DFT results

Compound & Space group & Case & Functional & Remark & Isotropic ²⁹Si hyperfine coupling a [MHz] & Axial ²⁹Si hyperfine coupling b (A∥ = a + 2b) [MHz] \\
\hline
silicon-I & - & Ag on a lattice site (Ag$_{\mathrm{Si}}$), charge +1, spin 1, about Cs symmetry, nucleus: Si with 4 Si at 2.35 to 2.36 Å, 6.79 Å from the atom with the most spin, mean of 5 alike & HSE06 & the ground state is unsure; the isotropic part lacks core polarization & -8.46 & -2.26 \\
4H-silicon carbide & #186 & B-P pair (B$_{\mathrm{C}}$–P$_{\mathrm{C}}$), 4H polytype, charge +1, spin 1/2, on the quasi-cubic site of C and the quasi-cubic site of C, about C1 symmetry, nucleus: Si with 3 C at 1.87 to 1.88 Å and 1 B at 2.01 Å, 2.01 Å from the atom with the most spin & r2SCAN on HSE06 geometries & the isotropic part lacks core polarization & -36.8 & -20.0 \\